Computed values

## water-solvated [Pd(C2H4NO2)2] complex, square planar, singlet, ligand bound by 2 amine N and 2 carboxyl O; ligand, in any protonation state: glycinate
ωB97M-V/SMD//B3LYP-D4 with no outer waters results
WBI of the Pd–O bond to the ligand's carboxyl group: 0.35
WBI of the Pd–N bond to the ligand's amino group: 0.38